First-principles data

A15 AuV3, Ni replacing Au (Ni(Au)), 1 in every 8 substituted | DFT-PBEsol | ΔE_sub: -0.3 eV
HfZn2O4 (I4_1/amd), P replacing O (PO), 1 in every 16 substituted | PW91 (remark: doubtful: it includes the strain energy of another functional's geometry) | ΔE_sub: 5.4 eV
VCu3Se4 (P-43m), Pb replacing Cu (Pb(Cu)), 1 in every 12 substituted | PET-OMat-S (machine-learned potential) | ΔE_sub: 1.2 eV
NaAgCl2 (P4/mmm), Se substituting for Cl (next to 4 Ag and 2 Na), 1 in 16 | DFT-PBE (remark: doubtful: it includes the strain energy of another functional's geometry) | ΔE_sub: 1.7 eV
MgZnO2 (P-4m2), In substituting for Zn, 1 in 8 | PBE+D3(BJ) (remark: doubtful: it includes the strain energy of another functional's geometry) | ΔE_sub: 1.0 eV
Si8C5Ge3 (P-4), B replacing C (BC) (site 4 of 4), 1 in every 10 substituted | DFT-PBEsol (remark: doubtful) | ΔE_sub: 0.1 eV
RuTa (R-3m), Ti replacing Ta (TiTa), 1 in every 16 substituted | DFT-PBEsol | ΔE_sub: -0.6 eV
HgS (P63mc), As substituting for S (site 1 of 3), 1 in 18 | DFT-PBE (remark: doubtful: it includes the strain energy of another functional's geometry) | ΔE_sub: 1.2 eV
Sb2Te3 (R-3m), Sn replacing Sb (SnSb), (0001)-oriented, in-plane biaxial strain of -1%, 1 of 14 sites doped | revPBE+D3(BJ) (remark: doubtful: it includes the strain energy of another functional's geometry) | ΔE_sub: -0.4 eV
VWS4 (P-6m2), Ta replacing W (Ta(W)), 1 in every 4 substituted | DFT-r2SCAN (remark: doubtful: it includes the strain energy of another functional's geometry) | ΔE_sub: -0.8 eV
Ba5Si3 (P4/ncc), As replacing Si (AsSi) (next to 1 Si), 1 in every 12 substituted | r²SCAN+SOC (remark: doubtful: it includes the strain energy of another functional's geometry) | ΔE_sub: -1.6 eV
tetragonal WSi2 (I4/mmm), Ge substituting for Si, 1 in 18 | DFT-PBEsol | ΔE_sub: 0.8 eV
hexagonal ReB2, Ga replacing B (GaB), 1 in every 16 substituted | PET-OMAD-S (machine-learned potential) | ΔE_sub: 3.4 eV
CdB4Sn (Pmmm), Al substituting for Cd, 1 in 4 | optB88-vdW (remark: doubtful: it includes the strain energy of another functional's geometry) | ΔE_sub: -0.4 eV
Pt4GeSi (C2/m), Zn replacing Si (ZnSi), 1 in every 4 substituted | DFT-r2SCAN (remark: doubtful: it includes the strain energy of another functional's geometry) | ΔE_sub: 1.1 eV
SnGe2SeTe2 (P3m1), As replacing Se (AsSe), 1 in every 4 substituted | DFT-PBEsol | ΔE_sub: 0.8 eV
Al2Ga3InP6 (Pmm2), Pb replacing Al (PbAl), 1 in every 4 substituted | DFT-PBEsol | ΔE_sub: 2.5 eV
low-temperature Al11Mn4, Mo replacing Mn (MoMn) (site 1 of 2), 1 in every 8 substituted | DFT-PBE | ΔE_sub: 0.3 eV
In6PAs3Sb2 (P3m1), Cd substituting for In (site 1 of 6), 1 in 18 | PET-OMat-S (machine-learned potential) | ΔE_sub: 0.4 eV
Mg4SnSi3N8 (C2), Ga substituting for Si (site 2 of 2), 1 in 6 | DFT-PBE | ΔE_sub: 3.6 eV
InGaZnO4 (R3m), F substituting for O (next to 3 In and 1 Zn), 1 in 16 | SevenNet-0 (machine-learned potential) | ΔE_sub: -0.1 eV
Rh2As (Fm-3m), Sb substituting for As, 1 in 8 | DFT-PBEsol | ΔE_sub: 0.7 eV
ZrMoS4 (P-6m2), Se substituting for S (next to 3 Mo), 1 in 16 | PBE+D3(BJ) | ΔE_sub: 0.3 eV
Si5C2Ge3 (Cm), As replacing Ge (AsGe) (site 2 of 3), 1 in every 9 substituted | DFT-PBEsol | ΔE_sub: -0.1 eV